Computed values

HfF$_4$(100), reaction Hf(CH3)2* + F* + CH4(g) → Hf(CH3)3* + HF(g) at a top Hf atom (originally bonded to 6 F), 1.52 nm² cell | RPBE//r2SCAN+rVV10 (remark: not checked against measurements) | reaction energy of the ligand's uptake 3.35 eV
ScF$_3$(100) (6-fold coordinated site), reaction Sc* + F* + CH4(g) → Sc(CH3)* + HF(g) at a top Sc atom (originally bonded to 6 F), 1.62 nm² cell | rev-vdW-DF2//r2SCAN+rVV10 (remark: not checked against measurements) | reaction energy of the ligand's uptake 2.64 eV
GaF$_3$(01$\bar{1}$2) with a single extra GaF$_3$ formula unit, reaction Ga(CH3)2* + F* + CH4(g) → Ga(CH3)3* + HF(g) at the added Ga atom (originally bonded to 6 F), 2.01 nm² cell | rev-vdW-DF2//r2SCAN+rVV10 (remark: not checked against measurements; a state may be metastable) | reaction energy of the ligand's uptake 1.79 eV
NiCl$_2$(10$\bar{1}$4) with a single extra NiCl$_2$ formula unit, reaction Ni(acac)* + Cl* + Hacac(g) → Ni(acac)2* + HCl(g) at the added Ni atom (originally bonded to 4 Cl), 1.44 nm² cell | rev-vdW-DF2//r2SCAN+rVV10 (remark: not checked against measurements; its electronic state is in doubt) | reaction energy of the ligand's uptake -0.02 eV
α-Al$_2$O$_3$ (0001), clean surface, reaction Al* + HCOOH(g) → Al(HCOO)* + H* (on O) at a top Al atom (originally bonded to 3 O), 1.37 nm² cell | RPBE//r2SCAN+rVV10 (remark: not checked against measurements) | reaction energy of the ligand's uptake -1.81 eV
a-SiO$_2$ with 4.1 F/nm², reaction Si* + F* + HNMe2(g) → Si(NMe2)* + HF(g) at a top Si atom (originally bonded to 3 O and 1 F), 1.45 nm² cell | r2SCAN+rVV10 (remark: not checked against measurements; a state may be metastable; one patch of a glass that a learned potential made) | reaction energy of the ligand's uptake 0.76 eV
LaF3(0001), reaction La(NMe2)* + F* + Ga(NMe2)3(g) → La(NMe2)2* + GaF(NMe2)2(g) at a top La atom (originally bonded to 9 F), 1.33 nm² cell | r2SCAN+rVV10 (remark: not checked against measurements; a state may be metastable) | reaction energy of the ligand's uptake 1.01 eV
beta-ZrF$_4$ ($\bar{1}$11), reaction Zr(CO)* + CO(g) → Zr(CO)2* at a top Zr atom (originally bonded to 6 F), 1.80 nm² cell | ωB97M-V//r2SCAN+rVV10 (remark: not checked against measurements; a state may be metastable) | reaction energy of the ligand's uptake 0.04 eV